largely disordered Al3Lu/amorphous HfO2 interface, with 4.5 interfacial O atoms per nm² | r2SCAN (remark: a learned potential made the glass; this method failed its lab check) | effective workfunction Φ_eff 3.588 eV
Ag(001)–GaN(10−10) interface | r2SCAN+rVV10 with HSE06 band edges | Schottky barrier to the conduction band 1.41 eV; vs experiment: Ag on GaN: Schottky barrier for electrons 0.95 eV ((01-10) face, n-type, UHV cleaved, secondary electron threshold)
cubic ZnFe2O4(100) on a cubic KZnF3(100) substrate | r2SCAN+rVV10 | work of separation W_sep 1.64 J m-2 | shortest distance across the interface 1.85 angstrom | interfacial dipole energy 1.68 eV
monoclinic TaSb2(20-1) on a tetragonal AgGaTe2(110) substrate | r2SCAN+rVV10 | shortest distance across the interface 2.75 angstrom | interfacial dipole energy 0.13 eV